Computed values

compound  space group  method  modulus of elasticity in shear [GPa]  Young's modulus [GPa]  Poisson's ratio σ  calculated density [g/cm3]  bulk modulus −V(∂P/∂V) [GPa]  A^U
La₂Sc₄Si₃O₂  #139  r²SCAN  61.9  151  0.22  4.35  89.1  0.42
Hf₄CS₅  #12  r²SCAN  63.2  153  0.21  7.83  85.8  0.37
C₁₅H₉ClO  #4  r2SCAN+rVV10  5.0  13.2  0.33  1.52  12.1  3.0
Hf₃Zr₃ZnBi₂  #189  r²SCAN  62.0  157  0.27  10.7  111  0.14